Calculated properties

crystal & symmetry & case & theory & remark & result \\
\hline
BaSrHf2O6 & I-42m & (101) surface, ending in half a plane of BaO over O & DFT-r2SCAN & - & surface energy 1.66 J/m² \\
(20-1) monoclinic Sc$_{5}$SiS$_{5}$ surface & #12 & Sc$_{2}$S$_{3}$-terminated, with Sc$_{3}$SiS$_{2}$ beneath and, on the other side, Sc$_{3}$SiS$_{2}$-terminated, with Sc$_{2}$S$_{3}$ beneath & DFT-r2SCAN & - & mean surface energy 0.69 J/m²; mean tensile surface stress averaged over directions 1.4 N/m \\
Zn2NiO4 & Imma & (101) surface, ending in Zn over Zn and 4 O and, on the other side, ending in Zn over 4 O & DFT-r2SCAN & - & mean surface energy 1.38 J/m²; mean tensile surface stress averaged over directions -1.1 N/m \\
MgCdSe2 & P3m1 & self-trapped electron & r2SCAN+rVV10 & no self-trapped carrier was found & trapping energy 0.00 eV \\
monoclinic BaIn$_{2}$O$_{4}$ & #11 & Ni atom occupying an In lattice site, Wyckoff 2e, fractional coordinates (0.84, 0.25, 0.89), defect formation energy minimized over allowed chemical potentials & r2SCAN with HSE06 band edges & - & formation energy with Fermi level at valence band top (charge +3) -0.44 eV; formation energy with Fermi level at valence band top (charge +1) -0.88 eV; formation energy with Fermi level at valence band top (charge 0) 0.56 eV; formation energy with Fermi level at valence band top (charge -1) 2.74 eV \\
(112) tetragonal PrAuSb$_{2}$ surface & #129 & Sb-terminated, with Pr$_{2}$Au$_{2}$Sb$_{2}$ beneath & r2SCAN+rVV10 & - & surface energy 0.90 J/m² \\
(101) tetragonal zirconium monosulfide surface & #109 & terminated by half a plane of S, with Zr beneath, from the bulk band edges & DFT-r2SCAN & - & ionization energy 3.74 eV \\
(010) orthorhombic LaMgB$_{3}$O$_{7}$ surface & #67 & terminated by half a plane of LaO, with BO beneath & DFT-r2SCAN & - & surface energy 1.57 J/m² \\
(001) orthorhombic BaCaSi surface & #62 & Ba-terminated, with Si beneath & DFT-r2SCAN & - & surface energy 0.62 J/m² \\
SiSe2 & P21/c & Si on Se's site, site 4e at 0.16 0.03 0.2 & DFT-HSE06 & - & transition level above valence band (-1/-2) 2.62 eV; transition level below conduction band (-1/-2) 0.46 eV \\
silicon & - & Cr at an interstitial site neighboring B at a substitutional site & DFT-HSE06 & - & binding energy (positive if they attract) (B_Si(-1) + Cr_i(+1) + h⁺ → B_Si–Cr_i(+1)) 0.59 eV; binding energy (positive if they attract) (B_Si(-1) + Cr_i(+1) → B_Si–Cr_i(0)) 0.51 eV \\
rhombohedral YBrF$_{2}$ & #166 & - & r2SCAN+rVV10 & - & layer strain when freed 0.0 %; layer spacing in the crystal 10.43 Å; shortest contact between layers 3.89 Å \\